Simulation summary

Q: What does r²SCAN (VASP) give for substitutional Sn on the Si site at the (4,4) quadruple Shockley stacking fault on the (0001) plane in hexagonal SiC (silicon carbide) [P63mc, #186] (4H polytype, Zhdanov notation read toward the Si face, charge state 0, relative to the same defect at the bulk h site) (remark: not checked against measurements)?
A: The segregation energy E_seg (negative if favourable) in locally hexagonal stacking, 0.9 Å from the fault centre on the anion-face side is -0.002 eV, the site energy at 1.6 Å from the fault center toward the cation face (cubic stacking) is 0.039 eV, the site energy at 3.5 Å from the fault center toward the anion face (cubic stacking) is 0.046 eV, the site energy at 4.1 Å from the fault center toward the cation face (cubic stacking) is 0.042 eV and the site energy at 13.5 Å from the fault center toward the anion face (cubic stacking) is 0.043 eV.